| formula | symmetry | case | method | result |
|---|---|---|---|---|
| Hg2Zn2SeTe3 | Pm | +2% biaxial strain in the (001) plane | DFT (PBE) | energy relative to the unstrained structure 5.271 meV per atom; mean in-plane stress (negative in compression) 1.452 GPa |
| BrHf2PSi2 | P4mm | - | PET-OMAD-S (machine-learned potential) | lowest zone-centre optic mode frequency (negative when imaginary) 98.50 cm^-1 |